A Ga atom (bonded to 4 O; to 5 O without the defect; 3.74 Å from the defect) at an O vacancy holding two H (charge +2; as one H on metal and a hydroxyl; the missing O was bonded to 3 Ga; nearest metals Ga at 1.6 Å, Ga at 2.6 Å, Ga at 3.0 Å, Ga at 3.3 Å and Ga at 3.3 Å) in amorphous Ga-Zn mixed oxide with a molar Ga-to-Zn ratio of 5:1 was studied in LAK on r2SCAN geometries (remark: such values missed their lab check; a learned potential made the glass; the sign means little, as η is near 1), where its nuclear quadrupole coupling constant C_Q of ⁷¹Ga equals -12.9 MHz.
A Ga atom (bonded to 4 O; 3.02 Å from the defect) at interstitial H (charge +1; as a hydroxyl; nearest metals Ga at 2.3 Å, Ga at 2.4 Å, In at 2.8 Å, Ga at 3.0 Å and Ga at 3.0 Å) in amorphous In-Ga oxide (In:Ga = 1:2) was studied in LAK on r2SCAN geometries (remark: such values missed their lab check; a learned potential made the glass), where its nuclear quadrupole coupling constant C_Q of ⁷¹Ga equals -10.7 MHz.
Within HSE06 on r2SCAN geometries, a Ga atom (bonded to 4 O; 3.40 Å from the defect) at interstitial H (charge +1; as a hydroxyl; nearest metals Ga at 2.5 Å, Ga at 2.5 Å, Ga at 2.8 Å, Ga at 2.9 Å and Ga at 3.2 Å) in amorphous Ga2O3 (remark: such values missed their lab check; a learned potential made the glass; includes a lasting rearrangement of the glass) is found to have a nuclear quadrupole coupling constant C_Q of ⁷¹Ga of -17.9 MHz.
A Ga atom (with a share of the trapped electrons; neighbours O at 1.90, 1.93 and 1.93 Å; nearest metal Ga at 2.66 Å; 1.64 Å from the defect) at an O vacancy (charge 0; the missing O was bonded to 3 Ga; nearest metals Ga at 1.5 Å, Ga at 1.6 Å, Ga at 2.4 Å, In at 3.4 Å and Ga at 3.4 Å) in amorphous In-Ga mixed oxide with a molar In-to-Ga ratio of 1:1 was studied in HSE06 on r2SCAN geometries (remark: such values missed their lab check; a learned potential made the glass), where its nuclear quadrupole coupling constant C_Q of ⁷¹Ga equals -17.5 MHz and its EFG asymmetry parameter η equals 0.50.